First-principles data

Q: What does optPBE-vdW give for the (110) surface of HfZr3NbN5 (I4mm) (9.0 Å film) (remark: doubtful: it includes the strain energy of another functional's geometry)?
A: The surface energy is 1.53 J m⁻².

Task: estimate the r2SCAN meta-GGA result for the (10-10) surface of Pt3GeBi5 (P31m) (11.4 Å film).
Answer: surface energy 0.62 J m⁻²

Task: estimate the r2SCAN meta-GGA result for a (110)-oriented ZnRhHfSc surface (P4mm, no. 99) (d_slab = 4.6 Å).
Answer: surface energy 1.57 J m⁻²

Q: What does r2SCAN meta-GGA give for the (110) surface of Rh5Cu (P4/mmm) (3.8 Å film)?
A: The surface energy is 2.53 J m⁻².

Task: estimate the DFT (PBEsol) result for a (11-20)-oriented ordered Rb0.5K1.5NaAs surface (P3m1, no. 156) (d_slab = 10.6 Å).
Answer: surface energy 0.31 J m⁻²

Q: What does DFT (PBEsol) give for the (010) surface of La2ScInO6 (P21/c) (5.7 Å film)?
A: The surface energy is 1.13 J m⁻².

Q: What does r2SCAN meta-GGA give for a (110)-oriented RuMoWV surface (F-43m, no. 216) (d_slab = 4.3 Å)?
A: The surface energy is 2.76 J m⁻².

Q: What does HSE06 hybrid DFT give for a (101)-oriented In4Ba9 surface (I4/m, no. 87) (d_slab = 5.4 Å) (remark: doubtful: it includes the strain energy of another functional's geometry)?
A: The surface energy is 0.29 J m⁻².

Task: estimate the PET-OMAD-S+D3(BJ) (machine-learned potential) result for a (11-20)-oriented surface of KBrF6 (potassium hexafluorobromate) (R-3m, no. 166) (d_slab = 11.5 Å).
Answer: surface energy 0.13 J m⁻²

Q: What does r2SCAN meta-GGA give for a (100)-oriented Fe7Mn surface (Cmmm, no. 65) (d_slab = 5.6 Å)?
A: The surface energy is 2.13 J m⁻².

Task: estimate the PET-OMat-S (machine-learned potential) result for a (010)-oriented In3AuSr2 surface (Cm, no. 8) (d_slab = 7.3 Å).
Answer: surface energy 0.59 J m⁻²

Q: What does r²SCAN+SOC give for a (110)-oriented Pt5MoV4 surface (P4/mmm, no. 123) (d_slab = 7.6 Å) (remark: doubtful: it includes the strain energy of another functional's geometry)?
A: The surface energy is 2.82 J m⁻².

Task: estimate the HSE06 hybrid DFT result for a (001)-oriented Sn2PdMg2 surface (I4_1/amd, no. 141) (d_slab = 4.9 Å) (remark: doubtful: it includes the strain energy of another functional's geometry).
Answer: surface energy 0.83 J m⁻²

Q: What does DFT (PBEsol) give for a (100)-oriented NbTi2C2N surface (I4mm, no. 107) (d_slab = 9.2 Å)?
A: The surface energy is 3.39 J m⁻².

Task: estimate the DFT (PBEsol) result for a (110)-oriented Ni5ZrSc4 surface (P4/mmm, no. 123) (d_slab = 6.6 Å).
Answer: surface energy 1.51 J m⁻²

Task: estimate the PET-OMat-S (machine-learned potential) result for a (010)-oriented AlPt4Sc2Si surface (Amm2, no. 38) (d_slab = 7.1 Å).
Answer: surface energy 1.66 J m⁻²

Task: estimate the PET-OMAD-S (machine-learned potential) result for a (100)-oriented Al3Ta2 surface (Fdd2, no. 43) (d_slab = 6.8 Å).
Answer: surface energy 1.90 J m⁻²

Task: estimate the DFT (PBEsol) result for a (110)-oriented orthorhombic dimolybdenum carbide surface (d_slab = 11.1 Å).
Answer: surface energy 3.21 J m⁻²

Q: What does PET-OMat-S (machine-learned potential) give for the (110) surface of LaY5Al4 (P4/mmm) (7.5 Å film) (remark: doubtful: the cell's symmetry or starting geometry may have kept it from a lower structure)?
A: The surface energy is 0.95 J m⁻².

Task: estimate the r²SCAN+SOC result for a (100)-oriented Cu3Au2Pt2 surface (P-1, no. 2) (d_slab = 8.1 Å) (remark: doubtful: it includes the strain energy of another functional's geometry).
Answer: surface energy 1.62 J m⁻²

Q: What does PET-OMat-S (machine-learned potential) give for the (001) surface of YPdAl (Pnma) (15.3 Å film)?
A: The surface energy is 1.28 J m⁻².

Q: What does r2SCAN meta-GGA give for a (100)-oriented In2Ag2Ba surface (P4/nmm, no. 129) (d_slab = 4.8 Å) (remark: doubtful: the cells may differ in a second way, such as a distortion that only some of them made, so their differences needn't come from the stated change)?
A: The surface energy is 0.67 J m⁻².

Task: estimate the HSE06 hybrid DFT result for a (100)-oriented CoZr2Sc surface (Pnma, no. 62) (d_slab = 12.3 Å) (remark: doubtful: it includes the strain energy of another functional's geometry).
Answer: surface energy 1.85 J m⁻²

Q: What does DFT-LDA give for the (100) surface of SrLaAgSe3 (P21/m) (22.9 Å film) (remark: doubtful: it includes the strain energy of another functional's geometry)?
A: The surface energy is 0.81 J m⁻².